Simulation summary

PdSi(010) surface, MnP prototype, beneath a thin Al2O3 film quenched from the melt, layer of 51 atoms per nm², mean of 2 samples, 137 Å² surface cell | r2SCAN (remark: a learned potential made the layer) | mean Pd-Al bond length between added atoms and the substrate: 2.75 Å | mean Si-Al bond length between added atoms and the substrate: 2.66 Å | mean Si-O bond length between added atoms and the substrate: 1.70 Å